reaction AlH3(N(CH3)3)* → AlH2(N(CH3)3)* + H* on Al/Sc-terminated Al3Sc(111) precovered with 5.2 I per nm², slab area 1.16 × 10⁻¹⁴ cm² per cell
functional: harmonic transition-state theory on optB88-vdW//rev-vdW-DF2
remark: the same calculation in rev-vdW-DF2 missed its lab check on clean surfaces' barriers; may be too fast, as any rise to the separated fragments isn't counted
log10(s_r) at 300 °C, with s_r the reactive sticking coefficient without blocking by the layer: 0.0

aluminum arsenide (AlAs), oxygen atom occupying an arsenic lattice site paired with a vacancy on the aluminum sublattice, charge 0, C3v symmetry, local vibrational mode: the 4th highest of 5, in a phonon gap
functional: r²SCAN
remark: its lab check passed, but had no case like this; the ground state's spin is unsure
harmonic wavenumber ν̃: 271 1/cm
harmonic vibrational frequency with ¹⁸O substituted for ¹⁶O at the defect O atom: 262 1/cm

chlorine transfer to the surface (SiCl4* → SiCl3* + Cl*) on Si-terminated CoSi2(111) with an initial Si adatom density of 16.1 nm⁻², slab area 1.12 × 10⁻¹⁴ cm² per cell
functional: harmonic transition-state theory on r2SCAN+rVV10//rev-vdW-DF2
remark: the same calculation in rev-vdW-DF2 missed its lab check on clean surfaces' barriers; may be too fast, as any rise to the separated fragments isn't counted
log10(k_f/s⁻¹) at 200 °C: 2.7
log10(k_f/s⁻¹) at 300 °C: 4.4
log10(k_f/s⁻¹) at 400 °C: 5.6
log₁₀ of the surface reaction probability per collision from the gas phase at 300 °C: -8.3

β-Si3N4(0001) with 6.0 NH2 and 6.0 NH per nm², band of the antisymmetric N-H stretch of NH2 bonded to Hf (the lower in wavenumber of 2 such; one mode per cell) at the reacting site after the step N-H* + N-Hf(NH2)3* → (N)2Hf(NH2)2* + NH3 (earlier: HfCl4 binds at N-H and loses Cl as HCl, then NH3 replaces the grafted group's Cl with NH2, releasing HCl (three times)), 1.5 nm² cell
functional: r2SCAN+rVV10
remark: such values missed their lab check in r2SCAN+rVV10; the product may have lower forms
band position (harmonic approximation): 3538 1/cm
Morse estimate of the anharmonic vibrational wave number: 3379 1/cm
harmonic frequency of the deuterated isotopologue (D replacing H): 2603 1/cm

4H-CSi, aluminum atom occupying a carbon lattice site, k-type C site, M = 1 μB (q = +2), M = 2 μB (q = +1), metastable structure at q = +1
functional: HSE06
remark: the same atoms are lower as another defect; the spin is unsure
ΔQ in the one-dimensional configuration coordinate diagram (+2/+1): 4.07 amu^½ Å
largest atom displacement on changing charge state, +2/+1: 0.54 Å

gaseous Zr(OMe)4(SMe2)⁻, doublet, anion of: (dimethyl sulfide)tetramethoxozirconium
functional: ωB97X-D3(BJ)
remark: more diffuse functions might bind the anion more; the ion is at best metastable
ZPE correction: 6.563 eV

reactant complex of the gas-phase abstraction Ir(cod)Cp + OH → Ir(cyclo[CH2CH2CHCHCH2CHCHCH])Cp + H2O, doublet; cod: 1,5-cyclooctadiene
functional: PW6B95-D3(BJ)//ωB97X-D3(BJ)
remark: not checked against measurements
H_rel (298 K, separated reactants as zero): -56.9 kJ mol⁻¹

amorphous indium gallium oxide with an atomic In:Ga ratio of 1:2, O atom (bonded to 3 Ga; 3.04 Å from the defect) at an O vacancy (charge 0; the missing O was bonded to 2 In and 2 Ga; nearest metals Ga at 1.5 Å, In at 1.8 Å, In at 2.2 Å, Ga at 2.5 Å and Ga at 3.7 Å)
functional: r²SCAN
remark: such values missed their lab check; a learned potential made the glass
¹⁷O C_Q: 5.32 MHz
asymmetry η_Q of the quadrupole coupling tensor: 0.24